Calculations on tetragonal LuHf2Nb3In2 (P4/mmm) with r2SCAN+rVV10 yield a ΔHf of -0.21 eV atom⁻¹.
Calculations on Mg2OsH6 (Fm-3m) with r2SCAN yield a crystal density of 5.55 g/cc, a decomposition energy ΔEd (compound minus competing phases) of -122 meV/atom and a cohesive energy per atom of 3.24 eV atom⁻¹.
Calculations on monoclinic LiClF2 (C2/c) with r2SCAN+rVV10 yield a ΔHf of -1.79 eV atom⁻¹.
Calculations on cubic ZnHfF6 (Fm-3m) with HSE06, on the structure from r2SCAN yield an electronic contribution to the relative permittivity at the HSE06 level of 2.00.
With r2SCAN, we obtain for cubic YPd (Pm-3m) a compression modulus of 97 GPa.
With HSE06, we obtain for trigonal InPbPSe (P3m1) a computed min. direct gap of 0.95 eV.
Calculations on Ba2Sn2Se3S (Pm) with r2SCAN+rVV10 yield a computed min. direct gap of 0.99 eV.
Calculations on orthorhombic CaPdH (Cmcm) with r2SCAN yield a net spin moment of 0.00 Bohr magnetons per atom.